DFT results

DFT (r2SCAN) run on Pt at the Cu(111)/TaN(0001) coincidence interface with N-terminated WC-type TaN, solute at its lowest-energy site, one per 0.66 nm², with TaN strained -0.6% and -0.6% to fit a 4:3 surface-cell match at 30° rotation (remark: an idealized interface, with no sites tried inside the TaN) finished: nearest Cu neighbor distance of the Pt solute = 2.56 angstrom, Bader partial charge of the Pt impurity atom = -0.73 e, Hirshfeld-projected local moment on the Pt impurity atom = 0.00 μ_B, volume of the Voronoi polyhedron around the Pt solute = 12.2 Å3